At the PBEsol level, Al2As3Ga (space group I-4m2) shows a bulk elastic modulus of 71 GPa.
At the PBEsol level, Si3C (space group R3m) (at 20 GPa) shows a density of states within about 0.2 eV of the Fermi energy of 0.336 states/eV per atom and a Fermi-surface average of vF of 9.286 10⁵ m/s.
According to PBEsol, a sheet of AlN has a VBM depth below vacuum of 5.41 eV.
According to PET-OMAD-S (machine-learned potential), Ge2Si2TaW (space group Cm) (remark: without LO-TO splitting) has a highest Γ-point phonon frequency of 358 cm⁻¹.
At the PBEsol level, CdIn2O6Zn2 (space group R3m) (-1.6% biaxial strain parallel to (11-20)) shows a lattice parameter c of 42.39 Å, a ρ of 6.457 g cm⁻³, a mean nearest-neighbour (NN) spacing of 2.029 Å, a shortest In–neighbor distance in the first coordination shell of 1.997 Å, a maximum distance from In to its first-shell neighbors of 2.252 Å and an out-of-plane strain normal to (11-20) of 1.897 %.
At the r2SCAN+rVV10 level, ordered Hf0.5Zr0.5GeO4 (space group I-4m2) shows a computed energy band gap of 4.84 eV.
According to PBEsol, Mn2SSe (space group P-6m2) (at 15 GPa) has a net magnetization of 0.00 μB per atom.
According to PET-OMat-S (machine-learned potential), Ge3Nb3Ti2 (space group P63/mcm) (remark: without LO-TO splitting) has a highest Γ-point phonon frequency of 385 cm⁻¹.
At the PBE0 level, ZrO2 (zirconium dioxide) (space group P42/nmc) (uniaxial strain ∥ [110]: +3%) shows a computed energy band gap of 6.18 eV. Experiment gives unstrained ZrO2 (tetragonal, P42/nmc) a band gap of 5.8 eV.
According to PBE+U, F2Fe4O9Sn2 (space group C2/m) has a net magnetization of 0.00 μB per atom.
According to revTPSS, AlBi2FeO6 (space group Cm) (at the lattice parameters of Bi2RuFeO6) (remark: doubtful) has a density of states within about 0.2 eV of the Fermi energy of 0.079 states/eV per atom and a spin polarisation of the electronic states near the Fermi level of -40.09 %.
At the r2SCAN level, YB3O6 (yttrium metaborate) (space group Ibam) (+1.2% biaxial strain parallel to (100)) shows a maximum distance from B to its first-shell neighbors of 1.466 Å and an out-of-plane strain normal to (100) of -0.804 %.
According to LDA, ordered In0.5Al0.5P0.25As0.75 (space group Pm) has a cell volume per atom of 24.1 Å^3/atom.
According to PET-OMat-S (machine-learned potential), Fe3Ni2 (space group P4/mmm) (+1% biaxial strain parallel to (001)) has a strain energy of 1.443 meV atom⁻¹ and a mean in-plane stress (negative in compression) of 1.992 GPa.
At the PBEsol level, WTiSi2 (space group Imm2) (-0.5% uniaxial strain along [001]) shows a maximum distance from W to its first-shell neighbors of 3.089 Å and a mean lateral strain ε_lat of 0.122 %.
According to r2SCAN, AgBaGeLiSe4 (space group I-4) (uniaxial strain ∥ [001]: +2%) has a wavenumber of the lowest-lying optical phonon at the Brillouin zone centre (negative if imaginary) of 37.26 cm⁻¹.